Computed values

formula & space group & system & functional & remark & result \\
\hline
hexagonal GaN & - & N–Al defect pair (Nᵢ–Al_Ga), charge +2, spin 1/2, about C1 symmetry, nucleus: Ga with 4 N at 1.92 to 1.97 Å, 5.36 Å from the atom with the most spin & HSE06 & - & C_Q(⁶⁹Ga) -9.54 MHz; quadrupolar asymmetry parameter η_Q 0.88; spin density integrated over the atom's Voronoi cell 0.002 electrons; p-projected spin magnetization within the atom's PAW sphere 0.001 electrons; atomic d spin population ρ_d (PAW sphere) 0.001 electrons \\
ZnGaInO₄ & P2/m & N–Li defect pair (N_O–Li_Zn), Ga and Zn ordered in rows, charge +1, spin 1/2, on the O site with 2 Ga and 2 Zn at a mean 2.03 Å, about C1 symmetry, nucleus: Ga with 3 O at 1.82 to 1.84 Å and 1 N at 1.90 Å, 1.9 Å from the atom with the most spin & PBEsol on HSE06 geometries & this charge is never the stable one & C_Q(⁶⁹Ga) 11.7 MHz; spin density integrated over the atom's Voronoi cell 0.003 electrons \\
monoclinic Ga₂O₃ & - & Mn at the Ga position, charge 0, spin 2, on the Ga site with 6 O at a mean 2.00 Å, about C1 symmetry, nucleus: Ga with 4 O at 1.83 to 1.87 Å, 3.31 Å from the atom with the most spin & HSE06 & - & C_Q(⁶⁹Ga) 15.8 MHz; quadrupolar asymmetry parameter η_Q 0.46; spin density integrated over the atom's Voronoi cell 0.004 electrons; local s-channel spin population (PAW-sphere projection) 0.002 electrons; p-projected spin magnetization within the atom's PAW sphere 0.002 electrons \\